Simulation summary

rutile GeO$_{2}$, V$_\text{Ge}$-V$_\text{O}$ pair, net charge -1, electron spin 1/2, roughly Cs local symmetry
functional: PBEsol on HSE06 geometries
net spin magnetization summed over all Ge sites: -0.02 electrons
net spin magnetization summed over all O sites: 1.02 electrons